DFT results

CoSi2 (Fm-3m, cubic), freestanding (111) thin film (t = 3.07 nm), 30 atomic planes, both surfaces ending in Si 0.77 Å above the adjacent Co plane as cut, ordered N overlayer adsorbed on the upper surface at a coverage of 8.2 atoms nm⁻² | PBEsol on rescaled r2SCAN geometries (remark: this method missed its lab check on elements' work functions) | work function (mean of the top and bottom faces): 5.34 eV
one Pd atom on free-standing pristine graphene, at 2% biaxial tension, adsorption minimum, periodically repeated 72-atom sheet | r2SCAN+rVV10 | work function (on the atom's side): 4.08 eV
TiSi2 (Fddd, orthorhombic), isolated [010] wire in vacuum, 0.44 nm in diameter,, crystal axes a, b, c in increasing length, each repeating unit containing 9 atoms as Ti3Si6 | RPBE on rescaled r2SCAN geometries (remark: this method missed its lab check on elements' work functions; partly reconstructed from the ideal cut; counted from a Fermi level inside its gap) | work function: 4.26 eV
Mo(110) substrate with a pseudomorphic Ru coating, 1-ML overlayer | r2SCAN+rVV10 | work function: 4.49 eV | shortest distance from the first layer to substrate Mo: 2.58 Å | Bader charge per atom of the first layer: -0.35 e | magnitude of the top layer's Hirshfeld spin moment per atom: 0.00 μB | top layer's d-band centre relative to the Fermi level: -1.27 eV
adsorbed AlF on the (321) surface of molybdenum, lateral cell area: 1.11 nm² | rev-vdW-DF2 | work function (0.9 per nm²): 4.98 eV | mean Bader charge per adsorbate (0.9 per nm²): 0.30 e | work function (5.4 per nm²): 4.92 eV | mean Bader charge per adsorbate (5.4 per nm²): 0.28 e | work function (10.8 per nm²): 5.21 eV | mean Bader charge per adsorbate (10.8 per nm²): 0.31 e
WC (P-6m2), free-standing 0.83 nm diameter [10-10] nanowire, 26 atoms per repeat, as W13C13 | RPBE on rescaled r2SCAN geometries (remark: this method missed its lab check on elements' work functions) | work function: 4.27 eV
layer of B adatoms on the (0001) surface of Co, lateral cell area: 0.85 nm² | rev-vdW-DF2 (remark: at best metastable in rev-vdW-DF2; lies above a mixture of thinner and denser layers in rev-vdW-DF2; may be far too high, as forms that rebuild the surface were set aside) | work function (14.1 per nm²): 4.86 eV | mean Bader charge per adsorbate (14.1 per nm²): -0.10 e
adlayer of EtCp on Ni/Si-terminated NiSi(010) (axes b < a < c), lateral cell area: 1.73 nm² | rev-vdW-DF2 | work function (4.6 per nm²): 3.65 eV | mean Bader charge per adsorbate (4.6 per nm²): -0.78 e
(2×2) phase of oxygen on Ru(0001) (0.25 monolayer, threefold hcp sites) after chlorine adsorption to a coverage of 4.0 atoms nm⁻², A = 1.01 nm² per surface cell | r2SCAN+rVV10 (remark: a rebuilt layer, which a real surface needn't reach; this method missed its lab check on level shifts) | work function: 5.31 eV | change in work function from the unmodified surface: 0.03 eV
Al (Fm-3m), free-standing 2.66 nm diameter [110] nanowire, 99 atoms per repeat | RPBE on rescaled r2SCAN geometries (remark: this method missed its lab check on elements' work functions) | work function: 4.05 eV
Pd2Si (P-62m, hexagonal), isolated [0001] wire in vacuum, 0.96 nm in diameter,, 18 atoms per unit cell, composition Pd12Si6 | PBEsol on rescaled r2SCAN geometries (remark: this method missed its lab check on elements' work functions) | work function: 4.57 eV
atomic Ta adlayer on Al-terminated Al3Ta(110), lateral cell area: 1.4 nm² | rev-vdW-DF2 | work function (0.7 per nm²): 4.09 eV | mean Bader charge per adsorbate (0.7 per nm²): -0.43 e | work function (17.2 per nm²): 4.01 eV | mean Bader charge per adsorbate (17.2 per nm²): -0.12 e